harmonic transition-state theory on rev-vdW-DF2 predicts that the reaction Rh(acac)(cod)* → Rh(cod)* + acac* on Rh(211) precovered with 7.9 NH per nm² (1.78 nm² cell, acac: acetylacetonate, cod: 1,5-cyclooctadiene) (remark: this method missed its lab check on clean surfaces' barriers; any barrier to entering the layer is left out; may be too fast, as any rise to the separated fragments isn't counted) has a log10(sr) at 300 °C, with sr the reactive sticking coefficient without blocking by the layer of -2.3.
harmonic transition-state theory on optB88-vdW//rev-vdW-DF2 predicts that *MoF5 → *MoF4 + *F on CO*-precovered Mo(110), 10.7 CO* nm⁻² (supercell area of 1.12 nm²) (remark: the same calculation in rev-vdW-DF2 missed its lab check on clean surfaces' barriers; any barrier to entering the layer is left out; may be too fast, as any rise to the separated fragments isn't counted) has a log10(sr) at 300 °C, with sr the reactive sticking coefficient without blocking by the layer of 0.0.
harmonic transition-state theory on RPBE//rev-vdW-DF2 gives the dissociation of adsorbed N2O into N2* and O* on Ru(0001) carrying 0.6 p-cymene per nm² (1.59 nm² cell, cymene: p-cymene) (remark: any barrier to entering the layer is left out) a log10(sr) at 300 °C, with sr the reactive sticking coefficient without blocking by the layer of -2.8.